Simulation summary

When TaZrCN (space group P3m1) is calculated with GGA-PBE, the electronic density of states near the Fermi level (within about 0.4 eV) is 0.609 states/eV per atom.